Computed values

Formula, Symmetry, Case, measured, Method, Electron affinity [eV]
GaAlP2, "P3m1, No. 156", "(11-20) surface, 7.7 Å slab", -, DFT-PBEsol, 3.94
HfVO4, Cmmm, "(100) surface, 13.1 Å film", -, DFT-PBE, 6.16
wurtzite GaP, "P6_3mc, No. 186", "(11-20) surface, 3.8 Å slab", GaP (F-43m): electron affinity = 4 eV (300 K), DFT-PBEsol, 3.89
WS3, "P4/ncc, No. 130", "atomically thin sheet, 1 monolayer", -, r2SCAN+D3(BJ), 4.67